{"formula": "H interstitial in amorphous In-Al-Zn-O (In:Al:Zn = 3:1:2)", "case": "averaged over sites", "xc": "DD-PBE0", "remark": "a learned potential made the glass; not checked against measurements; in r2SCAN it would probably ionise first at some sites", "lowest E_m for one H jump from metal to metal, charge -1 [eV]": 0.75}